Calculated properties

Calculations on the gas-phase ion-pair formation e⁻ + AlH(NMe3) → Al(NMe3)⁺ + H⁻ + e⁻ with PBE0-D3(BJ)//ωB97X-D3(BJ) (remark: not checked against measurements) yield a thermodynamic threshold energy at 0 K of 7.08 eV.
Calculations on the gas-phase dissociative electron attachment e⁻ + MoCpCl2 → MoCl2⁻ + Cp with r²SCAN-D4//ωB97X-D3(BJ) (remark: not checked against measurements) yield a thermodynamic threshold energy at 0 K of 1.33 eV.
With ωB97M-V//ωB97X-D3(BJ), we obtain for the gas-phase dissociative electron attachment e⁻ + RuI2(CO)3 → RuI2(CO)2⁻ + CO (remark: not checked against measurements) a thermodynamic threshold energy at 0 K of -2.00 eV.
Calculations on the gas-phase dissociative ionization e⁻ + Hf(OiPr)3 → Hf(OiPr)2⁺ + OiPr + 2 e⁻ with B2GP-PLYP-D3(BJ)//ωB97X-D3(BJ) (remark: not checked against measurements) yield a thermodynamic threshold energy at 0 K of 10.93 eV.
Calculations on the gas-phase dissociative ionization e⁻ + Ru(PhEt)(C4H6) → Ru(C4H6)⁺ + PhEt + 2 e⁻ (PhEt: ethylbenzene, ligand: butadiene) with PBE0-D3(BJ)//ωB97X-D3(BJ) (remark: not checked against measurements) yield a thermodynamic threshold energy at 0 K of 9.38 eV.
With PBE0-D3(BJ)//ωB97X-D3(BJ), we obtain for the gas-phase ion-pair formation e⁻ + GaMe(SiMe3) → GaMe⁺ + SiMe3⁻ + e⁻ (remark: not checked against measurements) a thermodynamic threshold energy at 0 K of 8.29 eV.
With PBE0-D3(BJ)//ωB97X-D3(BJ), we obtain for the gas-phase dissociative electron attachment e⁻ + tBuCHO → tBu⁻ + HCO (parent molecule: 2,2-dimethylpropanal) (remark: not checked against measurements) a thermodynamic threshold energy at 0 K of 3.50 eV.
With B2GP-PLYP-D3(BJ)//ωB97X-D3(BJ), we obtain for the gas-phase ion-pair dissociation e⁻ + WO2Cl2 → WOCl2⁺ + O⁻ + e⁻ (remark: not checked against measurements) a thermodynamic threshold energy at 0 K of 14.50 eV.
With PBE0-D3(BJ)//ωB97X-D3(BJ), we obtain for the gas-phase ion-pair formation e⁻ + MoO2Cl(NEt2) → MoO2(NEt2)⁺ + Cl⁻ + e⁻ (remark: not checked against measurements) a thermodynamic threshold energy at 0 K of 8.62 eV.
With B2GP-PLYP-D3(BJ)//ωB97X-D3(BJ), we obtain for the gas-phase ion-pair formation e⁻ + Mo(CO)3(CNMe) → Mo(CO)2(CNMe)⁻ + CO⁺ + e⁻ (CNMe: methyl isocyanide) (remark: not checked against measurements) a thermodynamic threshold energy at 0 K of 14.87 eV.
Calculations on the process FeF(CO)2(g) + e⁻ → Fe(CO)2(g) + F⁺(g) + 2e⁻ with r²SCAN-D4//ωB97X-D3(BJ) (remark: not checked against measurements; the double hybrid and the other functionals disagree; a ground state's spin is unsure) yield a thermodynamic threshold energy at 0 K of 22.78 eV.
Calculations on the gas-phase dissociative ionization e⁻ + iPrCp → C8H10⁺ (SMILES CC(C)C1=CC=C[C]1) (rearranged) + H + 2 e⁻ (parent molecule: isopropylcyclopentadienyl radical) with ωB97M-V//ωB97X-D3(BJ) (remark: not checked against measurements) yield a thermodynamic threshold energy at 0 K of 12.06 eV.
With B2GP-PLYP-D3(BJ)//ωB97X-D3(BJ), we obtain for the gas-phase dissociative ionization e⁻ + Mo(MeCp)2 → Mo(MeCp)⁺ + MeCp + 2 e⁻ (remark: not checked against measurements) a thermodynamic threshold energy at 0 K of 11.19 eV.
With CCSD(T)//ωB97X-D3(BJ), we obtain for the gas-phase ion-pair dissociation e⁻ + OsI2 → OsI⁺ + I⁻ + e⁻ (remark: not checked against measurements) a thermodynamic threshold energy at 0 K of 8.17 eV.
With B2GP-PLYP-D3(BJ)//ωB97X-D3(BJ), we obtain for the gas-phase ion-pair formation e⁻ + BiPh2 → BiPh⁺ + Ph⁻ + e⁻ (remark: not checked against measurements) a thermodynamic threshold energy at 0 K of 8.41 eV.
With ωB97M-V//ωB97X-D3(BJ), we obtain for the gas-phase dissociative electron attachment e⁻ + VBr2 → VBr + Br⁻ (remark: not checked against measurements) a thermodynamic threshold energy at 0 K of 0.75 eV.